Calculated properties

Calculations on Ti2Ni4GaAl (P4/mmm) with r2SCAN meta-GGA yield a 3d orbital population per Ti atom (occupied states) of 2.9, a DOS-weighted average of E − E_F over occupied Ti 3d states of -2.61 eV, a 3d orbital population per Ni atom (occupied states) of 8.9, a DOS-weighted average of E − E_F over occupied Ni 3d states of -2.39 eV, a 4s orbital population per Ga atom (occupied states) of 1.2 and a DOS-weighted average of E − E_F over occupied Ga 4s states of -7.75 eV.

With r2SCAN meta-GGA, we obtain for MgRhCuIn (F-43m) a 4d orbital population per Rh atom (occupied states) of 8.7, a DOS-weighted average of E − E_F over occupied Rh 4d states of -2.24 eV, a 3d orbital population per Cu atom (occupied states) of 9.8, a DOS-weighted average of E − E_F over occupied Cu 3d states of -3.30 eV, a 5s orbital population per In atom (occupied states) of 1.3 and a DOS-weighted average of E − E_F over occupied In 5s states of -6.63 eV.

Calculations on Pt12In3Sb (P4/mmm) with r2SCAN meta-GGA yield a 5s orbital population per Sb atom (occupied states) of 1.7, a DOS-weighted average of E − E_F over occupied Sb 5s states of -10.15 eV, a 5p orbital population per Sb atom (occupied states) of 2.9 and a DOS-weighted average of E − E_F over occupied Sb 5p states of -5.92 eV.

With r2SCAN meta-GGA, we obtain for LiThNS (P4/nmm) a 3p orbital population per S atom (occupied states) of 5.1 and an occupied S 3p band center relative to the valence band maximum of -2.18 eV.

Calculations on CrFe4Pt (F-43m) with r2SCAN meta-GGA yield a 3d orbital population per Cr atom (occupied states) of 4.9, a DOS-weighted average of E − E_F over occupied Cr 3d states of -2.41 eV, a 3d orbital population per Fe atom (occupied states) of 6.7, a DOS-weighted average of E − E_F over occupied Fe 3d states of -2.75 eV, a 5d orbital population per Pt atom (occupied states) of 9.0 and a DOS-weighted average of E − E_F over occupied Pt 5d states of -3.75 eV.

With r2SCAN meta-GGA, we obtain for ZrTi2NiPd3As4 (Pm) a 4d orbital population per Pd atom (occupied states) of 9.2, a DOS-weighted average of E − E_F over occupied Pd 4d states of -3.95 eV, a 4s orbital population per As atom (occupied states) of 1.6, a DOS-weighted average of E − E_F over occupied As 4s states of -12.09 eV, a 4p orbital population per As atom (occupied states) of 3.8 and a DOS-weighted average of E − E_F over occupied As 4p states of -4.19 eV.

With r2SCAN meta-GGA, we obtain for PdAuGa3 (Immm) a 4d orbital population per Pd atom (occupied states) of 9.2, a DOS-weighted average of E − E_F over occupied Pd 4d states of -3.95 eV, a 5d orbital population per Au atom (occupied states) of 9.5, a DOS-weighted average of E − E_F over occupied Au 5d states of -5.32 eV, a 4s orbital population per Ga atom (occupied states) of 1.2 and a DOS-weighted average of E − E_F over occupied Ga 4s states of -6.29 eV.

With r2SCAN meta-GGA, we obtain for ScRh2Sb2 (Pmmn) a 3d orbital population per Sc atom (occupied states) of 1.8, a DOS-weighted average of E − E_F over occupied Sc 3d states of -2.41 eV, a 4d orbital population per Rh atom (occupied states) of 8.5, a DOS-weighted average of E − E_F over occupied Rh 4d states of -2.75 eV, a 5s orbital population per Sb atom (occupied states) of 1.6 and a DOS-weighted average of E − E_F over occupied Sb 5s states of -10.08 eV.

With r2SCAN meta-GGA, we obtain for Au3GaSn (P21/m) a 5s orbital population per Sn atom (occupied states) of 1.6, a DOS-weighted average of E − E_F over occupied Sn 5s states of -7.39 eV, a 5p orbital population per Sn atom (occupied states) of 2.7 and a DOS-weighted average of E − E_F over occupied Sn 5p states of -3.78 eV.

With r2SCAN meta-GGA, we obtain for SrPd3As2 (C2/m) a 4d orbital population per Pd atom (occupied states) of 9.3, a DOS-weighted average of E − E_F over occupied Pd 4d states of -3.18 eV, a 4s orbital population per As atom (occupied states) of 1.7, a DOS-weighted average of E − E_F over occupied As 4s states of -11.54 eV, a 4p orbital population per As atom (occupied states) of 3.8 and a DOS-weighted average of E − E_F over occupied As 4p states of -3.75 eV.

Calculations on HfTaGa6 (P4/mmm) with r2SCAN meta-GGA yield a 5d orbital population per Hf atom (occupied states) of 3.4, a DOS-weighted average of E − E_F over occupied Hf 5d states of -2.64 eV, a 5d orbital population per Ta atom (occupied states) of 4.3, a DOS-weighted average of E − E_F over occupied Ta 5d states of -2.67 eV, a 4s orbital population per Ga atom (occupied states) of 1.0 and a DOS-weighted average of E − E_F over occupied Ga 4s states of -6.84 eV.

With r2SCAN meta-GGA, we obtain for YRuCu (Imma) a 4d orbital population per Y atom (occupied states) of 2.2, a DOS-weighted average of E − E_F over occupied Y 4d states of -2.50 eV, a 4d orbital population per Ru atom (occupied states) of 7.4, a DOS-weighted average of E − E_F over occupied Ru 4d states of -2.44 eV, a 3d orbital population per Cu atom (occupied states) of 9.7 and a DOS-weighted average of E − E_F over occupied Cu 3d states of -3.31 eV.